Calculated properties

Within DFT (r2SCAN), the Cl dopant at the O site of amorphous In-Ga-O with cation ratio In:Ga = 1:5 (O site, d(Ga–O) = 1.87, 1.91, 1.92 Å in the defect-free cell, E$_{F}$ = E$_{CBM}$, chemical potentials from ½Cl$_{2}$ and ½O$_{2}$) (remark: a learned potential made the glass; not checked against measurements; one site in one model; includes a lasting rearrangement of the glass) is found to have a formation energy (charge +1) of 1.76 eV.